At the PBE level, Er3CoZn10 [Immm] shows a ΔHf of -0.30 eV per atom.

At the r2SCAN level, cobalt ferrite [Fd-3m] shows a calculated energy gap of 0.42 eV.

According to PBE+D3(BJ), ordered Ge2.5Si0.5N4 [F-43m] has a calculated energy gap of 2.02 eV.

At the PBE level, GaSc2AlB2N6 [Cm] (+2% uniaxial strain along [100]) shows a volume of 10.6 Å³/atom.

At the PBE level, tin arsenide [Fm-3m] (on the lattice of SnP) shows a density of states within about 0.2 eV of the Fermi energy of 0.300 states/eV per atom and a mean carrier speed at the Fermi energy of 15.35 10⁵ m/s.

At the PBEsol+D3(BJ) level, Cs2NaBiF6 [Fm-3m] (on the lattice of Cs2CuBiF6) shows an electron band mass of 1.34 m0.

According to LDA, Ti3SiO4 [Imm2] (remark: doubtful: it includes the strain energy of another functional's geometry) has a ΔHf of -2.57 eV per atom.

At the PBEsol level, K2NaAlF6 [Fm-3m] shows a total (electronic + ionic) dielectric constant of 7.1.

According to revTPSS, galena (PbS) [Fm-3m] has a calculated minimum direct band gap of 0.394 eV. Experimentally, PbS (Fm-3m) has a smallest direct gap of 0.41 eV (rocksalt, 300 K, direct).

At the PBEsol level, molybdenum phosphide [P63/mmc] shows a density of 7.438 g cm⁻³, an average nearest-neighbor distance of 2.476 Å, a unit-cell parameter a of 3.082 Å, a unit-cell edge length c of 6.890 Å and an average distance from the P site to its 6 nearest neighbors of 2.476 Å. Experimentally, MoP (P-6m2) has a density of 7.34 g/cm³.

According to Stillinger-Weber (force field), ordered HgSe0.4Te0.6 [C2] (+3% biaxial strain in the (001) plane) has a volume of 32.1 Å³/atom.

According to PBE, magnesium germanium phosphide [Pna21] has a total (electronic + ionic) dielectric constant of 11.8.

At the Stillinger-Weber (force field) level, Hg2Cd2S3Se [P3m1] shows a volume of 25.7 Å³/atom.

According to PBE, HfGeSi2O8 [Cmm2] has a volume of 9.6 Å³/atom.

According to PBEsol, sodium indate [R-3m] (on the lattice of AgInO2) (remark: without LO-TO splitting) has a highest optical phonon frequency at Γ of 577 cm^-1.

At the r2SCAN level, a 2D slab of In5GaTe6 shows an E_vac − E_CBM of 3.78 eV.